Simulation summary

CaPtSiH (P4/nmm) by r²SCAN → ΔEf -0.77 eV atom⁻¹
LiNi2ScO4 (Cmmm) by r²SCAN+U → ΔEf -2.24 eV atom⁻¹
LiCoFe4O8 (R3m) by r²SCAN → ΔEf -1.45 eV atom⁻¹
Sc5In3N (I4/mcm), nonmagnetic calculation by GGA-PBE → ΔEf -0.68 eV atom⁻¹
Na5Ni3F18 (C2) by r²SCAN+U → ΔEf -2.12 eV atom⁻¹
PrMgCu2 (R-3m) by r²SCAN → ΔEf -0.14 eV atom⁻¹
HgCrO4 (Cmcm) by r²SCAN+U → ΔEf -1.25 eV atom⁻¹
K2Tl2Bi (Cmce) by GGA-PBE → ΔEf -0.24 eV atom⁻¹